DFT results

- Re2GaCsO6 [P4/mmm, no. 123], strained +3.38% in shear between [100] and [001]: RPBE DOS within ~0.2 eV of EF 0.560 states/eV per atom, spin polarization near the Fermi level -20.73 %, maximum site-projected spin moment 0.132 Bohr magnetons
- C49 hafnium disilicide: DFT-PBE DOS within ~0.2 eV of EF 0.246 states/eV per atom
- HfWCSi [R3m], -2% uniaxial strain along [1-100]: WC DOS within ~0.2 eV of EF 0.465 states/eV per atom, average Fermi velocity 3.983 10⁵ m/s
- WC-type molybdenum monocarbide: DFT-PBE DOS within ~0.2 eV of EF 0.216 states/eV per atom, average Fermi velocity 5.521 10⁵ m/s
- NiAs-type chromium(II) telluride, ε_[11-20] = -1%, uniaxial: DFT-PBEsol DOS within ~0.2 eV of EF 0.726 states/eV per atom, average Fermi velocity 3.733 10⁵ m/s, spin polarization near the Fermi level 42.22 %, maximum site-projected spin moment 3.183 Bohr magnetons, strain energy per atom 0.486 meV atom⁻¹, uniaxial stress (tension positive) -0.794 GPa [experimental value: unstrained CrTe (NiAs type, P63/mmc): ordered moment = 2.45 μB (for Cr)]
- MgSr4Li [I422, no. 97], +1.5% isotropic strain within the (100) plane: optB88-vdW DOS within ~0.2 eV of EF 1.028 states/eV per atom
- GeSi3C3Sn [Pm, no. 6], -2.4% biaxial strain parallel to (010), zero out-of-plane strain: PBE+D3(BJ) DOS within ~0.2 eV of EF 0.071 states/eV per atom
- Pt2Si [I4/mmm], +1.2% biaxial strain in the (110) plane: vdW-DF DOS within ~0.2 eV of EF 0.260 states/eV per atom, average Fermi velocity 10.47 10⁵ m/s, strain energy per atom 5.522 meV atom⁻¹, average in-plane normal stress (+ tensile, − compressive) 4.139 GPa
- WZrHf2N4 [P3m1, no. 156], at 5 GPa: DFT-PBE DOS within ~0.2 eV of EF 0.385 states/eV per atom
- NbTiSr2O6 [I4/m, no. 87], ε_[100] = -1%, uniaxial: PW91 DOS within ~0.2 eV of EF 0.214 states/eV per atom
- rocksalt germanium carbide [Fm-3m, no. 225]: WC DOS within ~0.2 eV of EF 0.422 states/eV per atom, average Fermi velocity 6.947 10⁵ m/s, energy relative to the Cm phase 384.8 meV atom⁻¹
- PtTaSe4 [P2/m, no. 10], keeping the VPtSe4 lattice: PBE+D3(BJ) DOS within ~0.2 eV of EF 0.586 states/eV per atom